Compound; Symmetry; System; Functional; Remark; Formation enthalpy [eV per atom]
Au12Cu3Zn; P4/mmm; -; PBEsol; -; -0.05
intermetallic Rh₂NiAl₃; P4/mmm; -; SevenNet-l3i5 (machine-learned potential); -; -0.96
Zr3Ta2C5; C2/m; -; MACE-MPA-0 (machine-learned potential); -; -0.83
MnFeCo2Ni6; P21/m; -; PET-OMat-S (machine-learned potential); -; -0.04
Ge1 Sc5 Te4; I4/m; -; LDA; doubtful: it includes the strain energy of another functional's geometry; -1.21
intermetallic Ru₃CuAl₂; P-3m1; -; HSE06; doubtful: it includes the strain energy of another functional's geometry; -0.33
hafnium tungsten titanium oxide Hf₂WTiO₈; Imm2; -; HSE06; doubtful: it includes the strain energy of another functional's geometry; -2.98
Hf4Zr4CN; C2/m; -; LDA; doubtful: it includes the strain energy of another functional's geometry; -0.66
intermetallic Ca₂Mg₃Ga; R-3m; -; r²SCAN+SOC; doubtful: it includes the strain energy of another functional's geometry; -0.22
calcium tin sulfide CaSn₂S₅; Pmmn; -; r²SCAN+D3(BJ); -; -0.97
B1 Ga1 P2 Si4; I-4; -; HSE06; -; -0.06
intermetallic Y₃RhPd₂Sn₃; P-62m; -; r²SCAN+SOC; doubtful: it includes the strain energy of another functional's geometry; -1.01
Hf3 S1 Se9 Zr2; Cm; sheet, 1-layer slab; rVV10; -; -1.23
Cd4 S1 Se4 Zn1; P1; -; r2SCAN; -; -0.78
vanadium tungsten nitride VW₃N₄; Imm2; -; OFR2; doubtful: it includes the strain energy of another functional's geometry; -0.63
intermetallic Mn₈V₃FeAl₄; Pm-3m; -; mBEEF; doubtful: it includes the strain energy of another functional's geometry; -0.21